Computed values

compound & symmetry & case & measured & functional & remark & ionisation energy [eV] \\
\hline
MgHfAs2 & R-3m & (11-20) surface, 11.4 Å film & - & HISS+SOC & doubtful: this k-mesh is coarse for a metal & 4.73 \\
As1 Sb2 Se2 & C2/m, no. 12 & isolated sheet, 2 layers & - & PBEsol+D3(BJ) & - & 4.18 \\
hexagonal IrCsS2(11-20) slab & P63/mmc & film thickness 7.5 Å & - & r2SCAN meta-GGA & - & 3.07 \\
(11-20) ordered Ba$_{0.5}$Sr$_{0.5}$Te surface & R3m, no. 160 & 11.7 Å film & - & DFT-LDA & - & 4.33 \\
K2NaScF6 & I4/m & (100) surface, 8.9 Å film & - & DFT (PBEsol) & - & 6.81 \\
Zr$_{2}$CoS$_{4}$ (zirconium cobalt sulfide) & Cm, no. 8 & (010) slab, 3.6 Å film & - & HSE12s & doubtful: this k-mesh is coarse for a metal & 5.23 \\
KCaAs (potassium calcium arsenide) & P4/nmm, no. 129 & (100) slab, 7.6 Å film & - & HSE06 hybrid DFT & - & 3.82 \\
(010) Br1 Ca1 I2 Rb1 surface & P2$_{1}$/m, no. 11 & 4.6 Å film & - & PBEsol+D3(BJ) & - & 6.38 \\
(100) ordered AlP$_{0.5}$As$_{0.5}$ surface & Pmn2$_{1}$, no. 31 & 3.9 Å film & - & DFT (PBEsol) & - & 5.86 \\
BaHfS$_{3}$ (barium hafnium sulfide) & R-3c, no. 167 & (10-10) slab, 6.1 Å film & - & HSE06 hybrid DFT & - & 6.30 \\
Ag1 Cr1 P2 S6 & P2/c, no. 13 & isolated sheet, 2 layers & - & DFT-LDA & not the ground state & 5.95 \\
Li$_{2}$SrSnSe$_{4}$ (lithium strontium tin selenide) & I-42m, no. 121 & (100) slab, 10.5 Å film & - & DFT (PBEsol) & - & 6.22 \\
ZrSnS$_{4}$ (zirconium tin sulfide) & - & isolated sheet & - & optPBE-vdW & - & 6.83 \\
(100) ordered In$_{0.6}$Al$_{0.4}$Sb surface & I-4m2, no. 119 & 9.0 Å film & - & r2SCAN meta-GGA & - & 4.85 \\
ordered Sn$_{0.5}$Ge$_{0.5}$Se$_{2}$ & C2/c, no. 15 & isolated sheet, 1 layer & - & r2SCAN meta-GGA & - & 6.12 \\
PtSnSe & - & (100) film, about 9 Å thick, with Ge for the outermost Sn & - & DFT-LDA & - & 5.08 \\
(100) Ag2 Ge1 Mg1 S4 surface & I-4, no. 82 & 8.5 Å film & - & vdW-DF3-opt2 & - & 6.17 \\
CsSrBiBr$_{6}$ (cesium strontium bismuth bromide) & P312, no. 149 & (11-20) slab, 11.5 Å film & - & HSE06 hybrid DFT & - & 7.25 \\
PbSnTe$_{2}$ (lead tin telluride) & - & slab model of the (11-20) surface, about 9 Å thick ({110} on the underlying cubic axes), with S for the outermost Te & - & HSE06 hybrid DFT & - & 4.64 \\
NaAuC$_{2}$ (sodium gold carbide) & P4/mmm, no. 123 & (110) slab, 7.9 Å film & - & DFT (PBEsol) & - & 5.40 \\
As1 S4 Y1 & P-1, no. 2 & isolated sheet, 2 layers & - & HSE12 & - & 7.49 \\
S3 Sb6 Se2 Te4 & Cm, no. 8 & isolated sheet, 2 layers & - & DFT-LDA & doubtful & 5.12 \\
MgO (magnesium oxide) & P6$_{3}$mc, no. 186 & (11-20) slab, 6.5 Å film & MgO (Fm-3m): ionisation energy = 9.1 eV (UPS) & HISS & - & 7.23 \\
Ba$_{2}$Zr$_{3}$O$_{8}$ (barium zirconium oxide) & C2/m, no. 12 & (110) slab, 17.2 Å film & - & HSEsol & - & 6.03 \\
I1 S1 Y1 & - & isolated sheet & - & DFT (PBEsol) & - & 6.56 \\
(010) ordered Hg$_{0.5}$Zn$_{0.5}$S surface & Pmc2$_{1}$, no. 26 & 6.9 Å film & - & r2SCAN meta-GGA & - & 5.92 \\
MgBe$_{2}$Te$_{3}$ (magnesium beryllium telluride) & Cc, no. 9 & (010) slab, 12.6 Å film & - & r2SCAN meta-GGA & - & 5.55 \\
ScNbO$_{4}$ (scandium niobium oxide) & C2/c, no. 15 & (010) slab, 10.5 Å film & - & HISS & doubtful: the cells may differ in a second way, such as a distortion that only some of them made, so their differences needn't come from the stated change & 8.25 \\
(010) ordered Mg$_{0.25}$Cd$_{0.75}$S$_{0.25}$Se$_{0.75}$ surface & Cm, no. 8 & 8.5 Å film & - & PBEsol+D3(BJ) & - & 6.04 \\
ordered TlOCl$_{0.5}$Br$_{0.5}$ & Pmm2, no. 25 & isolated sheet, 2 layers & - & HSE06+D3 & doubtful & 8.26 \\
(110) zircon-type HoVO$_{4}$ surface & - & 7.5 Å film & - & r2SCAN meta-GGA & - & 7.33 \\
(11-20) K1 Sc1 Se1 Te1 surface & R3m, no. 160 & 8.2 Å film & - & r2SCAN meta-GGA & - & 4.69 \\